Computed values

Within DFT-PBEsol, Au3 Mg2 Ti1 (#123) is found to have a cell volume per atom of 17.1 Å³/atom.
In1 Mg5 (#38) was studied in DFT (r2SCAN), where its cell volume per atom equals 22.6 Å³/atom.
As1 N1 V2 (#194) was studied in DFT (r2SCAN), where its cell volume per atom equals 11.6 Å³/atom.
Mg3 Ni4 Ti1 (#123) was studied in DFT-PBEsol, where its cell volume per atom equals 13.7 Å³/atom.
In4As3PS8Se8 (C2) was studied in PET-OMat-S+D3(BJ) (machine-learned potential), where its cell volume per atom equals 26.2 Å³/atom.
Within DFT (r2SCAN), Al3 Au4 Ti4 Tl1 (#215) is found to have a cell volume per atom of 19.3 Å³/atom.
La3NiBi (R-3m) was studied in DFT-PBEsol, where its cell volume per atom equals 30.6 Å³/atom.
Within hybrid DFT (HSE06), Ba1 H8 Ni2 Sr3 (#38) is found to have a cell volume per atom of 15.1 Å³/atom.
Within DFT (r2SCAN), Ba1 Cd1 Pd1 Rh1 (#31) is found to have a cell volume per atom of 25.6 Å³/atom.
Within SevenNet-l3i5 (machine-learned potential), Nb1 O4 Ti1 (#109) is found to have a cell volume per atom of 11.5 Å³/atom.
Within CAM-B3LYP, YRhZn2Cd2 (Imm2) is found to have a cell volume per atom of 17.9 Å³/atom.
C1 N3 Nb3 Ti1 (#160) was studied in SevenNet-0 (machine-learned potential), where its cell volume per atom equals 10.9 Å³/atom.
Within DFT-PBEsol, In2 Rh3 Ti1 (#123) is found to have a cell volume per atom of 15.7 Å³/atom.
ordered Zr$_{0.8}$Ti$_{0.2}$C (#139) was studied in DFT-PBEsol, where its cell volume per atom equals 12.2 Å³/atom.
Within PET-OMat-S (machine-learned potential), MnFe2MgN (P4/mmm) is found to have a cell volume per atom of 11.2 Å³/atom.
As1 Ba2 O1 P1 Zn2 (#8) was studied in SevenNet-l3i5 (machine-learned potential), where its cell volume per atom equals 22.8 Å³/atom.